Calculated properties

With SevenNet-l3i5 (machine-learned potential), we obtain for tetragonal FePdP (P4/nmm) a V/N of 12.5 Å³/atom.
Calculations on a neutral As vacancy (site 3 of 4) in Ga2AlAs3 (R3) (48-atom cell) with DD-r2SCANH yield a max. atomic spin moment m_s of 0.095 Bohr magnetons.
Calculations on the (100) orthorhombic ordered Mg₀.₄Cd₀.₆Se₀.₄Te₀.₆ surface (Imm2) (6.7 Å film) with hybrid DFT (HSE06) yield an average nearest-neighbor distance ⟨d_NN⟩ of 2.667 Å, a z_max − z_min of the slab's atomic positions of 4.997 Å and a shortest nearest-neighbor distance of 2.540 Å.
With sX-LDA, we obtain for monoclinic Mg₄Ga₂BiSbN₈ (Pm) (remark: doubtful) a harmonic average of the effective mass of holes over crystal directions of 1.449 m_0.
Calculations on orthorhombic Au₃AgBi₂In₂ (Pmmm) with DFT (PBEsol) yield a V/N of 21.6 Å³/atom.
With HSE12, we obtain for the (110) tetragonal ScTiAg₄ surface (P4/mmm) (9.7 Å film) a workfunction of 3.89 eV.
Calculations on a neutral O interstitial in NaAuO2 (Cmcm) (48-atom cell) with evGW0@r2SCAN yield a calculated largest gap near E_F of 3.582 eV and a calculated gap between the highest occupied and lowest unoccupied levels of 3.582 eV.
Calculations on the (11-20) surface of YSc2S3 (P-3m1) (5.6 Å film) with DFT (LDA) (remark: doubtful: it includes the strain energy of another functional's geometry) yield a surface energy per unit area of 1.30 J/m2.
Calculations on a neutral vacancy on the arsenic sublattice (site 3 of 7) in rhombohedral InGa₄Al₂As₇ (R3m) (42-atom cell) with DFT (PBEsol) (remark: doubtful) yield a net magnetic moment of the simulation cell (spin only) of 0.375 Bohr magnetons and a max. atomic spin moment m_s of 0.036 Bohr magnetons.
With DFT (PBEsol), we obtain for a tungsten dopant on a tantalum site in cubic KTaO₃ (1 in 8) (remark: doubtful) a net magnetic moment of the simulation cell (spin only) of 0.324 Bohr magnetons and a max. atomic spin moment m_s of 0.045 Bohr magnetons.
With BEEF-vdW, we obtain for tetragonal Hf₄CuZn (P4/mcc) a density of states within about 0.4 eV of the Fermi energy of 1.119 states/eV per atom.
Calculations on trigonal MgMoF₆ (P-31c) with HISS (remark: doubtful) yield a calculated largest gap near E_F of 3.428 eV.
Calculations on a sulfur dopant on a chlorine site in orthorhombic SrO₆Cl₂ (Fdd2) (1 in 8) with MACE-MPA-0 (machine-learned potential) yield a substitution energy of -3.95 eV.
Calculations on a bismuth dopant on a silicon site (site 4 of 4) in tetragonal Si₇C₅Ge₂ (I-4m2) (14.3% Bi) with DFT (LDA) (remark: doubtful) yield a density of states within about 0.4 eV of the Fermi energy of 0.265 states/eV per atom.
With DFT (r2SCAN), we obtain for a copper dopant on a nickel site in monoclinic Co₂NiB (C2) (1 in 8) (remark: doubtful) a substitution energy of 0.57 eV.
With hybrid DFT (HSE06), we obtain for tetragonal Fr₂LuAgBr₆ (I4/mmm) a calculated largest gap near E_F of 4.281 eV and a calculated gap between the highest occupied and lowest unoccupied levels of 4.281 eV.